Calculations on gas-phase ligand exchange between Ir(acac)(CO)₂ and SiH₂Cl₂ forming IrH(CO)₂ and SiHCl₂OC(CH₃)(CHC(CH₃)(O)) (acac: acetylacetonate) with ωB97X-D3(BJ) yield a length of the newly formed Ir–H bond in the first product of 1.54 angstrom, an Ir-H Mayer BO (bond formed, product 1) of 0.97, a charge on Ir in the first product from Hirshfeld population analysis of -0.01 e, a newly formed Si–O bond distance in product 2 of 1.72 angstrom, a Mayer bond order of the new Si-O bond in the second product of 1.53 and a q(Si) (Hirshfeld, second product) of 0.37 e. With PBE0-D3(BJ), we obtain for gaseous IrHF2 a distance from the central Ir to the ligand H atom of 1.545 angstrom, a distance from the central Ir to the ligand F atom of 1.830 angstrom, an IAO partial charge of the central Ir atom of 0.96 e and a QTAIM charge on the central Ir of 1.12 e.